Simulation summary

Compound & Symmetry & System & Method & Remark & Result \\
\hline
Si-I & - & complex formed by a substitutional Zn atom and an interstitial F atom ($\mathrm{Zn_{Si}}$–$\mathrm{F_{i}}$), charge 0, spin 1/2, about Cs symmetry, nucleus: Si with 4 Si at 2.35 to 2.36 Å, 3.68 Å from the atom with the most spin & r2SCAN on HSE06 geometries & the isotropic part lacks core polarization & ²⁹Si isotropic hf coupling (A$_{xx}$ + A$_{yy}$ + A$_{zz}$)/3 -24.6 MHz; ²⁹Si anisotropic HFCC A$_{aniso}$ (A∥ = A$_{iso}$ + 2A_aniso) -5.83 MHz \\
the hcp Ru(0001) / 1 atomic plane of bcc Mo(110) / hcp Ru(0001) junction & - & listed from the bottom up, matched at 15:14:15 surface cells, strained by up to 1.8%, each crystal's close-packed rows turned from the last one's by 11° then 11° & r2SCAN + Landauer transport & this method missed its lab check on sharp joins of pure metals; an idealized interface; a layer is distorted or partly rebuilt & specific resistance 0.469 fΩ m²; mean electron reflectance 43.9 %; Landauer conductance per unit area 0.9367 ×10¹⁵ S/m² \\
AlH$_{3}$Cl* → AlH$_{3}$* + Cl* on Mo(110) & - & - & optB88-vdW//rev-vdW-DF2 & the same calculation in rev-vdW-DF2 missed its lab check; a bond is so stretched that an adsorbate may be little more than its pieces & activation energy from the adsorbed reactant 0.27 eV \\
β-Si$_{3}$N$_{4}$ & P6$_{3}$/m & interstitial H atom ($\mathrm{H_{i}}$), minimum-energy geometry along the jump path & r²SCAN & not checked against measurements & lowest principal elastic dipole moment at charge -1 and E$_{F}$ = E$_{v}$ (positive sign: defect expands the lattice) 2.9 eV; middle eigenvalue of the elastic dipole tensor, charge state -1, E$_{F}$ at the valence band maximum (positive for lattice expansion) 5.0 eV; maximum eigenvalue of the elastic dipole tensor P$_{ij}$ for q = -1 and E$_{F}$ = E$_{VBM}$ (positive = expansive) 12.4 eV \\
conversion of the SiCl$_{2}$OC(CH$_{3}$)(CHC(CH$_{3}$)(O)) adsorbate to acetylacetonate and SiCl$_{2}$ adspecies at the Si-terminated (111) face of CoSi$_{2}$ & - & acac: acetylacetonate & r2SCAN+rVV10//rev-vdW-DF2 & the same calculation in rev-vdW-DF2 missed its lab check & activation energy from the adsorbed reactant 0.81 eV \\
free pair of neutral fluorine and aluminum atoms & - & pair energy minus the sum of the isolated-atom energies, lowest state found & scalar-relativistic r2SCAN & not checked against measurements & interatomic potential energy U(r) at r = 0.35 Å 814.9 eV; interatomic potential energy U(r) at r = 0.4 Å 573.4 eV; interatomic potential energy U(r) at r = 0.45 Å 415.0 eV; interatomic potential energy U(r) at r = 0.5 Å 308.9 eV; interatomic potential energy U(r) at r = 0.6 Å 185.7 eV; interatomic potential energy U(r) at r = 0.7 Å 122.2 eV \\
amorphous InGaZnO$_{4}$ (a-InGaZnO$_{4}$) & - & 11 non-hydroxyl O atoms (those within 4 Å of the defect) at interstitial H (charge +1; as a hydroxyl; nearest metals Ga at 2.5 Å, Ga at 2.6 Å, In at 2.6 Å, Ga at 2.9 Å and Zn at 3.1 Å) & r²SCAN & not checked against measurements; a learned potential made the glass; without the cell's charged background, about 0.2 eV higher per unit of positive charge & mean O 1s ΔBE (initial state, same atoms, defective minus defect-free) 0.18 eV \\
amorphous Al$_{2}$O$_{3}$ with 7.2×10¹⁴ OH/cm² & - & reaction O-H* + Ru(dmbd)(CO)3 → O-Ru(CO)3(dmbd·H)* (Ru(dmbd)(CO)3 = tricarbonyl(2,3-dimethylbutadiene)ruthenium), 1.11 nm² surface unit cell, gas-phase pressure of 10 Pa & transition-state theory on rev-vdW-DF2//r2SCAN+rVV10 & this method missed its lab check on sticking probabilities; a lower path may exist; one patch of a glass that a learned potential made; the product can fall back, so it assumes a further step that takes 1 s; the slab has a lower form; with estimated vibrations & log10(r$_{net}$ / s⁻¹) per site at 150 °C, competing reactions neglected -12.8; log10(r$_{net}$ / s⁻¹) per site at 250 °C, competing reactions neglected -13.2; log10(r$_{net}$ / s⁻¹) per site at 350 °C, competing reactions neglected -13.4; log10(r$_{net}$ / s⁻¹) per site at 450 °C, competing reactions neglected -13.6 \\
OH⁻ + MoO$_{2}$Cl fragmentation channel in DEA to gaseous MoO$_{2}$Cl(OH) & - & - & CCSD(T)//ωB97X-D3(BJ) & not checked against measurements; some of this molecule's thresholds have a large triples correction & 0 K thermochemical threshold energy 2.81 eV \\
Si2H6 adsorbed on Ge(100)-(2×1), with one H on each dimer atom & - & coverage 0.78 per nm², intact & rev-vdW-DF2//r2SCAN+rVV10 & not checked against measurements & adsorption energy (negative if bound) -0.35 eV \\
the aqueous cleavage of the Si-C bond of Si(OH)2F-CH3 (a cluster model of a low-k organosilicate) by acid hydrolysis with H3O⁺ & - & 3 further explicit waters, etchant at 1 mol/L, an alternative to the lowest path found, direct path with no adduct & LC-ωPBE-D3(BJ)/SMD//B3LYP-D4 & this method missed its lab check; probably too high, as the hydronium must stay beside the bond & Δ‡G at 25 °C (greatest increase from the reactants or any preceding local minimum) 200.2 kJ/mol \\
freestanding (101)-oriented tetragonal Hf$_{0.5}$Zr$_{0.5}$O$_{2}$ (P42/nmc) thin film with a thickness of 6 cation layers & - & indexed on a 3.6 × 3.6 × 5.2 Å cell, Hf and Zr in alternate planes, bare, doped with 1 La for Hf and 1 interstitial H per 45 Å² cell, dopants in the middle layers & one-shot HSE06 on r2SCAN+rVV10 orbitals and geometries & not checked against measurements; the doped film is only metastable; the k-mesh can miss a band edge & E$_{vac}$ − E$_{VBM}$ at the surface with the higher E$_{vac}$ 7.88 eV; ionization energy (IE) on the side with the lower vacuum energy 7.51 eV; electron affinity (EA) at the higher-vacuum-level face 2.56 eV; χ (surface with lower E$_{vac}$) 2.19 eV; calculated energy gap (counting any surface states) 5.32 eV \\
SiClCH3 adsorbed on Si-terminated hexagonal MoSi2(10-11) & - & - & optB88-vdW//rev-vdW-DF2 & the same calculation in rev-vdW-DF2 missed its lab check & ΔE$_{form}$ (ref. CH$_{4}$(g), SiH$_{4}$(g), HCl(g), H$_{2}$(g)) -1.59 eV \\
TiN(111), with a full layer of O in the places of the next N, and H on one O in three & - & surface Ti atom (bonded to 3 O, and to O of the adsorbate; 0.7 Å above the adsorbate-free surface's top heavy atom) beside reacted N2O (split into N2 (with no bond to the surface) and O (on Ti)), coverage 1.08 per nm² & r2SCAN+rVV10 & an idealized termination; other products may be lower & Ti–O bond length 1.93 angstrom; titanium–oxygen bond distance to the adsorbate 1.63 angstrom \\
CH$_{2}$CHCH$_{2}$-precovered Rh(111) (3.0 CH$_{2}$CHCH$_{2}$ per nm²) with adsorbed NH$_{2}$NH & - & supercell area of 1.01 nm² & RPBE//rev-vdW-DF2 & the same calculation in rev-vdW-DF2 missed its lab check on clean surfaces & ΔE$_{form}$ (ref. NH$_{3}$(g) and H$_{2}$(g)) 2.26 eV; change in adsorption energy relative to the clean surface (positive = weaker binding) 0.76 eV \\
hexagonal La$_{2}$O$_{3}$ & - & O self-interstitial ($\mathrm{O_{i}}$), charge +1, spin 1/2, about Ci symmetry, nucleus: La with 7 O at 2.29 to 2.73 Å, 2.58 Å from the atom with the most spin, mean of 2 alike & r2SCAN on HSE06 geometries & this charge is never the stable one; the isotropic part lacks core polarization & isotropic hyperfine constant a$_{iso}$ of ¹³⁹La -7.93 MHz; axial component T of the ¹³⁹La A-tensor (A∥ = a$_{iso}$ + 2T) 1.60 MHz \\